DFT results

Q: What does LAK on r2SCAN geometries give for an O atom (neighbours Ga at 1.85 Å (which has 3 O), In at 2.05 Å (5 O), In at 2.14 Å (5 O); 5.68 Å from the defect) at an O vacancy holding one H (charge 0; as H on metal; the missing O was bonded to 1 Ga and 3 Zn; nearest metals Ga at 1.6 Å, Zn at 1.8 Å, Zn at 2.2 Å, Zn at 3.7 Å and Zn at 3.8 Å) in a-InGaZnO₄ (low density, 4.75 g/cc) (remark: not checked against measurements; a learned potential made the glass; this form is never the stable one in HSE06)?
A: The one-third of the trace of the ¹⁷O hyperfine tensor is -62.2 MHz, the ¹⁷O hyperfine tensor eigenvalue closest to zero is -53.3 MHz, the intermediate-magnitude principal value of the ¹⁷O hyperfine tensor is -53.3 MHz and the largest-magnitude principal value of the ¹⁷O hyperfine tensor is -79.8 MHz.